Crystal; Case; Theory; Remark; Result
CF on the (110) surface of tungsten; -; rev-vdW-DF2; this method missed its lab check; formation energy (against CH4(g), HF(g) and H2(g)) 0.85 eV
scandium impurity at the (10-11)[1-210] symmetric tilt boundary in hexagonal close-packed ruthenium; 1 solute atom per 0.66 nm²; DFT-PBEsol; only its sign in r2SCAN was checked against measurements; Rice-Wang change in the work of separation per solute atom (negative if embrittling) (solute left where the cleavage finds it) -0.99 eV